Calculated properties

hybrid DFT (HSE06) run on Ge2 Si1 (space group I4/mmm), relaxed from I4/mmm finished: near-Fermi-level density of states (DOS, window half-width ≈ 0.2 eV) = 0.357 states/eV per atom, average Fermi velocity = 13.81 10⁵ m/s
optB88-vdW run on Ge2 La1 Ru2 Sr1 (space group P4mm), shear strain of +4.5% between the [100] and [001] directions finished: near-Fermi-level density of states (DOS, window half-width ≈ 0.2 eV) = 0.732 states/eV per atom
rSCAN run on Co1 Cu1 Ru2 (space group P4/mmm) finished: near-Fermi-level density of states (DOS, window half-width ≈ 0.2 eV) = 1.204 states/eV per atom, average Fermi velocity = 3.297 10⁵ m/s, spin polarisation of the electronic states near the Fermi level = 0.47 %, max. atomic spin moment m_s = 1.363 μB
DFT (LDA) run on Cd1 Fe4 Ta1 (space group F-43m) finished: near-Fermi-level density of states (DOS, window half-width ≈ 0.2 eV) = 0.898 states/eV per atom, spin polarisation of the electronic states near the Fermi level = -19.30 %, max. atomic spin moment m_s = 1.383 μB
DFT (r2SCAN) run on Cu4 Ga1 Y5 (space group P4/mmm), uniaxial [001] strain of +2.4% finished: near-Fermi-level density of states (DOS, window half-width ≈ 0.2 eV) = 0.601 states/eV per atom, uniaxial stress (tension positive) = 2.378 GPa
LDA+SOC run on Mo2Ni (space group I4/mcm), +1.6% biaxial strain in the (001) plane finished: near-Fermi-level density of states (DOS, window half-width ≈ 0.2 eV) = 1.090 states/eV per atom
TM run on Ag5 Y1 (space group C2/m) finished: near-Fermi-level density of states (DOS, window half-width ≈ 0.2 eV) = 0.469 states/eV per atom
SOGGA11 run on Co1 Cr1 F6 (space group R-3) finished: near-Fermi-level density of states (DOS, window half-width ≈ 0.2 eV) = 1.002 states/eV per atom, spin polarisation of the electronic states near the Fermi level = -100 %, max. atomic spin moment m_s = 2.897 μB
DFT (PBEsol) run on NbCu7 (space group Fm-3m) finished: near-Fermi-level density of states (DOS, window half-width ≈ 0.2 eV) = 0.677 states/eV per atom, spin polarisation of the electronic states near the Fermi level = 23.38 %, Hill-averaged shear modulus G_H = 58.24 GPa, polycrystalline Young's modulus (Hill) = 155.8 GPa, elastic stiffness coefficient c11 = 202.3 GPa, elastic stiffness coefficient c12 = 138.9 GPa
DFT (r2SCAN) run on CsCl-type RuAl, shear strain of +1.5% between the [001] and [110] directions finished: near-Fermi-level density of states (DOS, window half-width ≈ 0.2 eV) = 0.749 states/eV per atom, average Fermi velocity = 5.852 10⁵ m/s, ΔE vs. the undeformed cell = 1.279 meV atom⁻¹, shear stress σ_s = 2.071 GPa
vdW-DF-cx run on B1 Co6 Sn2 (space group P-62m) finished: near-Fermi-level density of states (DOS, window half-width ≈ 0.2 eV) = 1.320 states/eV per atom, spin polarisation of the electronic states near the Fermi level = -61.99 %, max. atomic spin moment m_s = 1.064 μB
hybrid DFT (HSE06) run on Sn1 Ta3 (space group Pm-3n), P = 2 GPa finished: near-Fermi-level density of states (DOS, window half-width ≈ 0.2 eV) = 0.713 states/eV per atom
DFT (r2SCAN) run on Au2 Ni1 Sn1 (space group R3m), shear strain of +1.8% between the [1-100] and [0001] directions finished: near-Fermi-level density of states (DOS, window half-width ≈ 0.2 eV) = 0.521 states/eV per atom, average Fermi velocity = 6.497 10⁵ m/s, ΔE vs. the undeformed cell = 0.235 meV atom⁻¹, shear stress σ_s = 0.239 GPa
DFT (PBEsol) run on Ni2 Sb2 Zr1 (space group I4/mmm) finished: near-Fermi-level density of states (DOS, window half-width ≈ 0.2 eV) = 0.536 states/eV per atom
DFT (PBEsol) run on Dy2 Pt5 Si2 (space group P4/mmm) (remark: doubtful) finished: near-Fermi-level density of states (DOS, window half-width ≈ 0.2 eV) = 1.886 states/eV per atom
DFT (PBEsol) run on Ge2 La3 Pt2 (space group Immm), same cell size and shape as La3Ni2Ge2 finished: near-Fermi-level density of states (DOS, window half-width ≈ 0.2 eV) = 0.696 states/eV per atom
DFT (PBEsol) run on Nb1 Ta1 Zr1 (space group P3m1) finished: near-Fermi-level density of states (DOS, window half-width ≈ 0.2 eV) = 1.400 states/eV per atom, average Fermi velocity = 2.880 10⁵ m/s, Hill-averaged shear modulus G_H = 37.11 GPa, polycrystalline Young's modulus (Hill) = 102.9 GPa, elastic stiffness coefficient c11 = 198.5 GPa, elastic stiffness coefficient c12 = 147.8 GPa
DFT (PBEsol) run on Au1 Cu1 Pd4 Sn2 (space group Pmmm), under biaxial strain of -4.5% in the (001) plane finished: near-Fermi-level density of states (DOS, window half-width ≈ 0.2 eV) = 0.487 states/eV per atom, ΔE vs. the undeformed cell = 42.23 meV atom⁻¹, average of the two in-plane principal stresses (tension taken as positive) = -10.67 GPa
DFT (r2SCAN) run on Nb3ZnIn2 (space group P4/mmm), at 12 GPa (remark: doubtful) finished: near-Fermi-level density of states (DOS, window half-width ≈ 0.2 eV) = 0.362 states/eV per atom
DFT (r2SCAN) run on Co2Ni2Cu3 (space group Imm2), -1% uniaxial strain along [001] finished: near-Fermi-level density of states (DOS, window half-width ≈ 0.2 eV) = 0.730 states/eV per atom, spin polarisation of the electronic states near the Fermi level = -59.80 %, max. atomic spin moment m_s = 2.002 μB, ΔE vs. the undeformed cell = 0.842 meV atom⁻¹, uniaxial stress (tension positive) = -2.643 GPa
v2-sregTM run on TiTe2 (space group P63/mmc) finished: near-Fermi-level density of states (DOS, window half-width ≈ 0.2 eV) = 0.428 states/eV per atom
DFT (PBEsol) run on Ru3RhCo6 (space group P3m1) (remark: doubtful) finished: near-Fermi-level density of states (DOS, window half-width ≈ 0.2 eV) = 1.006 states/eV per atom, spin polarisation of the electronic states near the Fermi level = -14.21 %, max. atomic spin moment m_s = 1.680 μB
TM run on Co3 Cu3 Sn2 (space group Pmmm) finished: near-Fermi-level density of states (DOS, window half-width ≈ 0.2 eV) = 0.768 states/eV per atom, spin polarisation of the electronic states near the Fermi level = -36.23 %, max. atomic spin moment m_s = 1.338 μB
vdW-DF run on Ag2 Bi3 Cu1 (space group P3m1) finished: near-Fermi-level density of states (DOS, window half-width ≈ 0.2 eV) = 0.358 states/eV per atom
PBEsol+SOC run on Ge2 Mn6 P1 (space group P-62m), non-spin-polarized finished: near-Fermi-level density of states (DOS, window half-width ≈ 0.2 eV) = 1.411 states/eV per atom, total energy relative to the ferromagnetically initialized calculation = 198.3 meV per Mn atom
DFT (PBEsol) run on Co1 Ta4 (space group I4/m) (remark: doubtful: it relaxed to a cell whose proportions differ from the given one's by over 8%) finished: near-Fermi-level density of states (DOS, window half-width ≈ 0.2 eV) = 0.955 states/eV per atom, spin polarisation of the electronic states near the Fermi level = 4.12 %, max. atomic spin moment m_s = 0.117 μB
OFR2 run on Al4 Fe1 Ge2 Y2 (space group I4/mmm) finished: near-Fermi-level density of states (DOS, window half-width ≈ 0.2 eV) = 0.415 states/eV per atom
PBEsol+SOC run on Ag1 Al3 Ba1 (space group I4mm) finished: near-Fermi-level density of states (DOS, window half-width ≈ 0.2 eV) = 0.464 states/eV per atom
hybrid DFT (HSE06) run on Ni6In2SnSb (space group P-6m2) finished: near-Fermi-level density of states (DOS, window half-width ≈ 0.2 eV) = 0.382 states/eV per atom
DFT (PBEsol) run on Ni1 Si4 Ta2 V1 (space group Pmm2), P = 3 GPa finished: near-Fermi-level density of states (DOS, window half-width ≈ 0.2 eV) = 0.393 states/eV per atom
DFT (r2SCAN) run on MnNiSn (space group P63/mmc) finished: near-Fermi-level density of states (DOS, window half-width ≈ 0.2 eV) = 0.565 states/eV per atom, spin polarisation of the electronic states near the Fermi level = -49.34 %, Hill-averaged shear modulus G_H = 36.33 GPa, polycrystalline Young's modulus (Hill) = 98.02 GPa, elastic stiffness coefficient c11 = 184.7 GPa, elastic stiffness coefficient c12 = 137.9 GPa
hybrid DFT (HSE06) run on Ag1 Cu4 Ir1 (space group P3m1) finished: near-Fermi-level density of states (DOS, window half-width ≈ 0.2 eV) = 0.372 states/eV per atom